| Formula | System | Method | Remark | ⁷¹Ga quadrupole coupling constant (C_Q) [MHz] |
|---|---|---|---|---|
| non-crystalline InGaZnO₄ | Ga atom (bonded to 5 O; 2.42 Å from the defect) at interstitial H (charge -1; as H on metal; nearest metals In at 1.7 Å, Ga at 2.4 Å, In at 2.6 Å, In at 3.1 Å and In at 3.2 Å) | LAK on r2SCAN geometries | such values missed their lab check; a learned potential made the glass; usually not the lowest form at this charge | 18.7 |